Simulation summary

Task: estimate the HSE06 on r²SCAN+rVV10 geometries result for perovskite BaTiO3 with 1 Sn for Ti in 8 formula units (stress-free) (remark: not checked against measurements).
Answer: energy of formation from the perovskites, 0.875 BaTiO3 + 0.125 BaSnO3 -4.5 meV per formula unit